gaseous IrOBr, name: bromooxoiridium by CCSD(T)//ωB97X-D3(BJ) (remark: not checked against measurements; spin-contaminated) -> vertical IP 9.86 eV, IE_ad 9.86 eV, vertical electron affinity 2.35 eV